1. 4H-silicon carbide, pair made of a Be-on-Si substitution and a P-on-Si substitution, 4H polytype, charge 0, spin 1/2, on the hexagonal site of Si and the quasi-cubic site of Si, about C1 symmetry, nucleus: C with 1 Be at 1.81 Å and 3 Si at 1.84 to 1.86 Å, 3.2 Å from the atom with the most spin: DD-PBE0 on HSE06 geometries isotropic ¹³C hyperfine coupling a 9.85 MHz, axial ¹³C hyperfine coupling b (A∥ = a + 2b) 6.47 MHz, net spin on the atom (in its Voronoi cell) 0.058 electrons
2. diamond (carbon), substitutional Pt, charge +1, spin 1/2, about C3v symmetry, nucleus: C with 3 C at 1.49 to 1.52 Å and 1 Pt at 1.86 Å, 3.12 Å from the atom with the most spin, mean of 3 alike: HSE isotropic ¹³C hyperfine coupling a 2.15 MHz, axial ¹³C hyperfine coupling b (A∥ = a + 2b) 4.21 MHz, net spin on the atom (in its Voronoi cell) 0.038 electrons, net s spin on the atom (in its PAW sphere) 0.001 electrons, net p spin on the atom (in its PAW sphere) 0.017 electrons